Computed values

Q: What does r²SCAN+rVV10 give for the reaction S-S + CH3OH → S-OCH3 + H-S of one molecule with one S-S bond in amorphous GeS2 (at one 2.06 Å bond picked as typical, with the attacked S bonded to 1 S and 1 Ge, and the leaving S to 2 S at an angle of 107° to the bond, in the product) (remark: a learned potential made the glass)?
A: The distance from the attacked S to the leaving S is 3.67 Å, the distance from the attacked S to the molecule's O is 1.66 Å, the distance from the molecule's O to the transferred H is 3.93 Å and the distance from the leaving S to the transferred H is 1.36 Å.